DFT results

compound & case & theory & remark & result \\
\hline
surface of dried amorphous SiO$_{2}$, with exposed Si atoms under strain and 1.4 free OH per square nanometre & reacted CF2 (inserted into a surface Si-O bond), adsorbate coverage of 0.69 per nm² & r²SCAN on r²SCAN+rVV10 geometries & one small patch, and a learned potential made the glass; the surface is metastable, as it has a lower form; other products may be lower & change in vacuum level on adsorption (after minus before) 0.07 eV \\
gaseous GeMe3(NMe2)⁺ & doublet, cation of: (dimethylamino)trimethylgermane & ωB97X-D3(BJ) & - & germanium–carbon distance (centre to ligand) 1.932 Å; Ge–N distance 1.988 Å; min ∠C-Ge-C 115 °; largest C–Ge–C bond angle 116 °; C-Ge-N bond angle (min.) 101 °; largest C–Ge–N bond angle 104 ° \\
OH-terminated m-HfO$_{2}$($\bar{1}$11) (terminal OH: 2.3 nm⁻², bridging OH: 2.3 nm⁻²) & O atom (bonded to C and Hf, and to Hf of the surface) of intact adsorbed Hf(MeCp)2Me(OMe), adsorbate coverage of 0.76 per nm² & PBEsol ΔSCF on r²SCAN+rVV10 geometries & not checked against measurements & core-level O 1s binding-energy shift (relative to O bonded to C and Hf in gaseous Hf(MeCp)2Me(OMe)) 0.06 eV \\
Si on Hf's site in a stack of amorphous HfO2 between Pt(111) electrodes & 3.2 Å from the electrode's outer plane at interface 1, in the amorphous HfO2, at a site bonded to 6 O, 9.9×10¹³ per cm² & r2SCAN & one site in one model & number of electrons transferred from the defect to the electrode (Bader) -0.04; d$_{min}$ of the Si atom (bond to O) 1.7 Å; Bader partial charge of Si 3.31 e \\